Calculated properties

1. NiSi(010) surface step SiH<sub>2</sub>CH<sub>2</sub>CHCH<sub>2</sub>(ad) → SiHCH<sub>2</sub>CHCH<sub>2</sub>(ad) + H(ad) (Ni/Si-terminated, cell edges b < a < c): harmonic transition-state theory on optB88-vdW//rev-vdW-DF2 (remark: the same calculation in rev-vdW-DF2 missed its lab check on barriers) log10 of the forward rate constant in s⁻¹ at 200 °C 11.0, log10 of the forward rate constant in s⁻¹ at 300 °C 11.4, log10 of the forward rate constant in s⁻¹ at 400 °C 11.7, log₁₀(k_−1/s⁻¹), reverse step, per site with θ = 1 for each reacting adsorbate, T = 300 °C 9.0
2. NH<sub>3</sub>(ad) → NH<sub>2</sub>(ad) + H(ad) on Al/Co-terminated CoAl(110) precovered with AlCl at 6.6 × 10¹⁴ cm⁻², 0.91 nm² cell: harmonic transition-state theory on RPBE//rev-vdW-DF2 log10 of the forward rate constant in s⁻¹ at 200 °C 1.2, log10 of the forward rate constant in s⁻¹ at 300 °C 3.1, log10 of the forward rate constant in s⁻¹ at 400 °C 4.5, log₁₀(k_−1/s⁻¹), reverse step, per site with θ = 1 for each reacting adsorbate, T = 300 °C 2.0
3. elementary step CH<sub>3</sub>CH<sub>2</sub>I* → CH<sub>3</sub>CHI* + H* on I-covered Ir(111) with 4.8 preadsorbed I atoms per nm², 1.03 nm² cell: harmonic transition-state theory on r2SCAN+rVV10//rev-vdW-DF2 (remark: the same calculation in rev-vdW-DF2 missed its lab check on clean surfaces' barriers) log10 of the forward rate constant in s⁻¹ at 200 °C 3.0, log10 of the forward rate constant in s⁻¹ at 300 °C 4.6, log10 of the forward rate constant in s⁻¹ at 400 °C 5.7, base-10 logarithm of the reaction probability per incident gas molecule at 300 °C, if not blocked by the layer -5.9
4. 2,3-dimethylbutadiene (dmbd) ligand-loss step Ru(dmbd)(CO)<sub>3</sub>* → Ru(CO)<sub>3</sub>* + dmbd* on Ru(10-15) precovered with 5.9 NH per nm², 1.69 nm² cell, dmbd: 2,3-dimethylbutadiene: harmonic transition-state theory on r2SCAN+rVV10//rev-vdW-DF2 (remark: the same calculation in rev-vdW-DF2 missed its lab check on clean surfaces' barriers; the layer rearranges into a higher form than its reference, and a lower one may exist; an adsorbed state may be short-lived; the search may have missed a lower arrangement of the layer; may be too fast, as any rise to the separated fragments isn't counted) log10 of the forward rate constant in s⁻¹ at 200 °C 5.3, log10 of the forward rate constant in s⁻¹ at 300 °C 6.7, log10 of the forward rate constant in s⁻¹ at 400 °C 7.7
5. reaction Rh(Me-amd)(CO)<sub>2</sub>* → Rh(CH<sub>3</sub>NC(CH<sub>3</sub>)NCH<sub>2</sub>)(CO)<sub>2</sub>* + H* on Rh(111) precovered with 5.1 C<sub>2</sub>H<sub>5</sub> per nm², 1.57 nm² cell, Me-amd: N,N'-dimethylacetamidinate: harmonic transition-state theory on r2SCAN+rVV10//rev-vdW-DF2 (remark: the same calculation in rev-vdW-DF2 missed its lab check on clean surfaces' barriers; a ligand is bound by another atom than usual; the slab's lower magnetic state isn't used; may be too fast, as any rise to the separated fragments isn't counted) log10 of the forward rate constant in s⁻¹ at 200 °C 3.1, log10 of the forward rate constant in s⁻¹ at 300 °C 4.8, log10 of the forward rate constant in s⁻¹ at 400 °C 6.0
6. SiH<sub>4</sub>* + I* → SiH<sub>3</sub>* + HI* at the Si-terminated (110) facet of Mo<sub>3</sub>Si with 5.9 I per nm² already preadsorbed, 1.35 nm² cell: harmonic transition-state theory on rev-vdW-DF2 (remark: this method missed its lab check on clean surfaces' barriers) log₁₀(k<sub>1</sub>/s⁻¹), forward step, per site with θ = 1 for each adsorbed reactant, T = 200 °C 0.0, log₁₀(k<sub>1</sub>/s⁻¹), forward step, per site with θ = 1 for each adsorbed reactant, T = 300 °C 1.7, log₁₀(k<sub>1</sub>/s⁻¹), forward step, per site with θ = 1 for each adsorbed reactant, T = 400 °C 3.0
7. reaction SiHCl3* → SiCl3* + H* on Si-terminated CoSi2(111) precovered with 2.7 Me-amd per nm², 1.49 nm² cell, Me-amd: N,N'-dimethylacetamidinate: harmonic transition-state theory on RPBE//rev-vdW-DF2 (remark: the layer has a lower arrangement that the search missed; the barrier may be too low, as DFT didn't follow the whole path; may be too fast, as any rise to the separated fragments isn't counted; the reactant is unbound in this method, so this means little) log10 of the forward rate constant in s⁻¹ at 200 °C 3.4, log10 of the forward rate constant in s⁻¹ at 300 °C 5.1, log10 of the forward rate constant in s⁻¹ at 400 °C 6.3
8. elementary step MoO<sub>2</sub>Br<sub>2</sub>* + SiH<sub>3</sub>* → MoO<sub>2</sub>Br* + SiH<sub>3</sub>Br* on Si-terminated Mo<sub>5</sub>Si<sub>3</sub>(110): harmonic transition-state theory on rev-vdW-DF2 (remark: this method missed its lab check on barriers; a much lower path may exist; further bonds break past the saddle) log₁₀(k<sub>1</sub>/s⁻¹), forward step, per site with θ = 1 for each adsorbed reactant, T = 200 °C -9.1, log₁₀(k<sub>1</sub>/s⁻¹), forward step, per site with θ = 1 for each adsorbed reactant, T = 300 °C -5.1, log₁₀(k<sub>1</sub>/s⁻¹), forward step, per site with θ = 1 for each adsorbed reactant, T = 400 °C -2.3, log₁₀(k_−1/s⁻¹), reverse step, per site with θ = 1 for each reacting adsorbate, T = 300 °C -3.7
9. the reaction CH2CH2N(CH2)CH2* → CH2CH2NCH2* + CH2* on Al-terminated Ni2Al3(10-11): harmonic transition-state theory on RPBE//rev-vdW-DF2 log10 of the forward rate constant in s⁻¹ at 200 °C -1.0, log10 of the forward rate constant in s⁻¹ at 300 °C 1.7, log10 of the forward rate constant in s⁻¹ at 400 °C 3.5, log₁₀(k_−1/s⁻¹), reverse step, per site with θ = 1 for each reacting adsorbate, T = 300 °C -5.6
10. Al(CH<sub>3</sub>)<sub>2</sub>F(ads) → Al(CH<sub>3</sub>)<sub>2</sub>(ads) + F(ads) on Al-terminated D023-ZrAl<sub>3</sub>(110): harmonic transition-state theory on r2SCAN+rVV10//rev-vdW-DF2 (remark: the same calculation in rev-vdW-DF2 missed its lab check on barriers) log10 of the forward rate constant in s⁻¹ at 200 °C 7.3, log10 of the forward rate constant in s⁻¹ at 300 °C 8.4, log10 of the forward rate constant in s⁻¹ at 400 °C 9.1, log₁₀(k_−1/s⁻¹), reverse step, per site with θ = 1 for each reacting adsorbate, T = 300 °C 10.5, common logarithm of the reaction probability per molecule striking the surface from the gas at 300 °C 0.0
11. dissociation of adsorbed AlH(CH<sub>3</sub>)<sub>2</sub>I into adsorbed AlH(CH<sub>3</sub>)I and CH<sub>3</sub> on the (101) surface of θ-CuAl<sub>2</sub>, Al/Cu-terminated: harmonic transition-state theory on optB88-vdW//rev-vdW-DF2 (remark: the same calculation in rev-vdW-DF2 missed its lab check on barriers; a bond is so stretched that an adsorbate may be little more than its pieces; the surface itself rearranges; the barrier may be far too high, as the path may not begin at the reactant's lowest pose) log10 of the forward rate constant in s⁻¹ at 200 °C 2.8, log10 of the forward rate constant in s⁻¹ at 300 °C 4.4, log10 of the forward rate constant in s⁻¹ at 400 °C 5.5
12. reaction Ni(iPr-dad)2* → Ni(iPr-dad)* + iPr-dad* on Al/Ni-terminated NiAl(110) precovered with 4.9 C2H5 per nm², 1.64 nm² cell, iPr-dad: 1,4-diisopropyl-1,4-diazabutadiene: harmonic transition-state theory on r2SCAN+rVV10//rev-vdW-DF2 (remark: the same calculation in rev-vdW-DF2 missed its lab check on clean surfaces' barriers; a lower path may have been missed; may be too fast, as any rise to the separated fragments isn't counted) log10 of the forward rate constant in s⁻¹ at 200 °C -12.6, log10 of the forward rate constant in s⁻¹ at 300 °C -8.0, log10 of the forward rate constant in s⁻¹ at 400 °C -4.8, base-10 logarithm of the reaction probability per incident gas molecule at 300 °C, if not blocked by the layer -21.2
13. elementary step MoF<sub>6</sub>* → MoF<sub>5</sub>* + F* on CH<sub>3</sub>-covered Mo(110) with 3.6 preadsorbed CH<sub>3</sub> per nm², 1.12 nm² cell: harmonic transition-state theory on RPBE//rev-vdW-DF2 (remark: it may split as it lands; the saddle is mainly another motion than the bond's breaking; may be too fast, as any rise to the separated fragments isn't counted; further bonds break past the saddle) log10 of the forward rate constant in s⁻¹ at 200 °C 7.1, log10 of the forward rate constant in s⁻¹ at 300 °C 8.1, log10 of the forward rate constant in s⁻¹ at 400 °C 8.8
14. reaction Al(CH3)* → Al* + CH3* on Al-terminated γ-TiAl(110) precovered with 11.0 C per nm², 1.37 nm² cell: harmonic transition-state theory on optB88-vdW//rev-vdW-DF2 (remark: the same calculation in rev-vdW-DF2 missed its lab check on clean surfaces' barriers; the surface itself rearranges; the layer rearranges into a lower form than its reference; the layer has a lower arrangement that the search missed; the saddle has no imaginary mode on a rigid slab; counts from the reactant's rearranged layer; may include a further rebuilding of the surface; may be too fast, as any rise to the separated fragments isn't counted) log10 of the forward rate constant in s⁻¹ at 200 °C 0.7, log10 of the forward rate constant in s⁻¹ at 300 °C 2.6, log10 of the forward rate constant in s⁻¹ at 400 °C 4.0
15. reaction Co(CH3N(CH3)CH2CHN(CH3)CH3)Cl* → CoCl* + CH3N(CH3)CH2CHN(CH3)CH3* on Co(0001): harmonic transition-state theory on r2SCAN+rVV10//rev-vdW-DF2 (remark: the same calculation in rev-vdW-DF2 missed its lab check on barriers; an earlier saddle may be higher) log10 of the forward rate constant in s⁻¹ at 200 °C 2.9, log10 of the forward rate constant in s⁻¹ at 300 °C 4.7, log10 of the forward rate constant in s⁻¹ at 400 °C 6.0
16. CO<sub>2</sub>(ads) → CO(ads) + O(ads) on Al/Cu-terminated η2-CuAl(001) in the b < c < a axis setting: harmonic transition-state theory on RPBE//rev-vdW-DF2 log10 of the forward rate constant in s⁻¹ at 200 °C 6.5, log10 of the forward rate constant in s⁻¹ at 300 °C 7.8, log10 of the forward rate constant in s⁻¹ at 400 °C 8.6, log₁₀(k_−1/s⁻¹), reverse step, per site with θ = 1 for each reacting adsorbate, T = 300 °C 6.4, common logarithm of the reaction probability per molecule striking the surface from the gas at 300 °C -2.3
17. TaCl<sub>5</sub>(ads) → TaCl<sub>4</sub>(ads) + Cl(ads) on Al-terminated Al<sub>3</sub>Ta(110), C<sub>2</sub>H<sub>5</sub>-precovered at 5.0 nm⁻², 1.4 nm² cell: harmonic transition-state theory on RPBE//rev-vdW-DF2 (remark: the layer rearranges into a higher form than its reference, and a lower one may exist; no saddle was found on the path; may be too fast, as any rise to the separated fragments isn't counted; the reactant is unbound in this method, so this means little) log10 of the forward rate constant in s⁻¹ at 200 °C 2.2, log10 of the forward rate constant in s⁻¹ at 300 °C 4.4, log10 of the forward rate constant in s⁻¹ at 400 °C 5.9
18. reaction TiCpCl3* → TiCl3* + (Cp)* on Si-terminated C54-TiSi2(111) precovered with 17.6 Ti per nm², 1.36 nm² cell: harmonic transition-state theory on r2SCAN+rVV10//rev-vdW-DF2 (remark: the same calculation in rev-vdW-DF2 missed its lab check on clean surfaces' barriers; the program warned about an electronic state; an adsorbed state may be short-lived; it may split as it lands; may include the slab's own magnetism; DFT didn't follow the whole path; may be too fast, as any rise to the separated fragments isn't counted) log10 of the forward rate constant in s⁻¹ at 200 °C 6.4, log10 of the forward rate constant in s⁻¹ at 300 °C 7.6, log10 of the forward rate constant in s⁻¹ at 400 °C 8.4
19. Al(Me-amd)Cl* → AlCl* + Me-amd* on the Al/Ru-terminated RuAl(110) surface, Me-amd: N,N'-dimethylacetamidinate: harmonic transition-state theory on RPBE//rev-vdW-DF2 log10 of the forward rate constant in s⁻¹ at 200 °C 5.9, log10 of the forward rate constant in s⁻¹ at 300 °C 6.8, log10 of the forward rate constant in s⁻¹ at 400 °C 7.4, log₁₀(k_−1/s⁻¹), reverse step, per site with θ = 1 for each reacting adsorbate, T = 300 °C 7.4
20. CoH(PF<sub>3</sub>)<sub>4</sub>* → CoH(PF<sub>3</sub>)<sub>3</sub>* + PF<sub>3</sub>* over CoSi(100) terminated by Co and Si, CH<sub>3</sub> precoverage 5.1 nm⁻², 1.56 nm² cell: harmonic transition-state theory on RPBE//rev-vdW-DF2 (remark: it may split as it lands; only an estimate, as no saddle converged; may be too fast, as any rise to the separated fragments isn't counted; the reactant is unbound in this method, so this means little) log10 of the forward rate constant in s⁻¹ at 200 °C -22.7, log10 of the forward rate constant in s⁻¹ at 300 °C -16.8, log10 of the forward rate constant in s⁻¹ at 400 °C -12.6
21. MeCp–SiCl<sub>3</sub> bond breaking, cyclo[C(CH<sub>3</sub>)(SiCl<sub>3</sub>)CHCHCHCH]* → (MeCp)* + SiCl<sub>3</sub>*, on Si-terminated HfSi (210) (lattice parameters b < c < a): harmonic transition-state theory on optB88-vdW//rev-vdW-DF2 (remark: the same calculation in rev-vdW-DF2 missed its lab check on barriers) log10 of the forward rate constant in s⁻¹ at 200 °C 4.6, log10 of the forward rate constant in s⁻¹ at 300 °C 6.2, log10 of the forward rate constant in s⁻¹ at 400 °C 7.3, log₁₀(k_−1/s⁻¹), reverse step, per site with θ = 1 for each reacting adsorbate, T = 300 °C -14.9, common logarithm of the reaction probability per molecule striking the surface from the gas at 300 °C -2.2
22. reaction Hf(CpH)(NH2)CpCl* → Hf(CpH)(NH2)(Cp)* + Cl* on Hf/N-terminated HfN(100): harmonic transition-state theory on RPBE//rev-vdW-DF2 log10 of the forward rate constant in s⁻¹ at 200 °C 10.5, log10 of the forward rate constant in s⁻¹ at 300 °C 10.9, log10 of the forward rate constant in s⁻¹ at 400 °C 11.2, log₁₀(k_−1/s⁻¹), reverse step, per site with θ = 1 for each reacting adsorbate, T = 300 °C 7.4